Computed values

compound, space group, case, functional, remark, calculated band gap [eV]
Ga3AlP2As2, Fmm2, +1.5% biaxial strain in the (100) plane, PBEsol+D3(BJ), -, 1.01
Heusler ZrCo2Sn, Fm-3m, -, rSCAN, -, 0.00
Y3Cu2Au, P4/mmm, -, HSEsol, -, 0.00
Pb2AlTaO6, P4/mmm, lattice parameters set to Pb2FeTaO6 values, GW (G0W0 from HSE06), -, 3.23
Lu3CuGeS7, P63, 10 GPa, DFT (r2SCAN), -, 2.05
PuPd2Si2, I4/mmm, "+2.4% equibiaxial strain in (110), other strain components zero", DFT (r2SCAN), -, 0.00
HgAl2Po4, I-4, +2% biaxial strain in the (001) plane, HSE12s, -, 0.84
ZnSnS, P21/m, -, HISS+SOC, -, 0.00
AlGaIn6N6Sb2, Cm, -, DFT (r2SCAN), -, 0.00
Y2Si2O7, Fd-3m, +0.5% axial strain in the [110] direction, optB88-vdW, -, 4.93
In3Ga5Se5S3, P3m1, at 1 GPa, AK13, -, 1.92
NaAgGaBO4, I-4, -, vdW-DF-cx, -, 1.43
Ba2HfZrF12, C222, -, hybrid DFT (HSE06), -, 8.86
Ba4BiO6, R-3c, -, HSE12s+SOC, -, 0.00
CsDyS2, R-3m, lattice parameters set to CsLuS2 values, hybrid DFT (HSE06), -, 0.00
BaIrPtO6, P312, "+1% biaxial strain in the (0001) plane, other dimensions held", hybrid DFT (HSE06), -, 1.07
Cs3K2AgSb2, R-3m, -, hybrid DFT (HSE06), -, 1.53
LaNbCo4, F-43m, -, DFT (PBEsol), -, 0.00
Li9BiSb2, Immm, "+1.5% biaxial strain in the (001) plane, other dimensions held", GW (G0W0 from r²SCAN), "doubtful: the k-mesh, or the interpolation on it, may be too coarse", 1.03
Ga4Se3S, Pm, -, DFT-LDA, -, 1.04
BiAsO4, I41/amd, -, EV93, -, 3.82
K2Fe2AlGaH12, C2, "+3% equibiaxial strain in (001), other strain components zero", DFT (PBEsol), -, 1.35
PbAt2, P63mc, -, DFT (PBEsol), -, 1.46
CoGaGe, P4/nmm, "+2.4% biaxial strain in the (001) plane, other dimensions held", DFT (PBEsol), -, 0.00
AsSeF, P63mc, -, TASK, -, 2.46
MnCo3, P-6m2, on the lattice of WCo3, DFT (PBEsol), -, 0.00
Cs2TlCl5, I4mm, -, DFT (r2SCAN), -, 2.63
BeAu2F4, I-42m, -, HSEsol, -, 0.76
Li2HgSnS2Te2, C2, +5.4% shear deformation between [010] and [001], OFR2, -, 1.20
AgPtAu6, I4/mmm, ε_biax = +1.5% in the (110) plane, OFR2, -, 0.00
HfSi5N8, I-4, -, GW (G0W0 from HSE06), -, 5.17
C7H7NO2S4, P21/c, -, rVV10, -, 1.29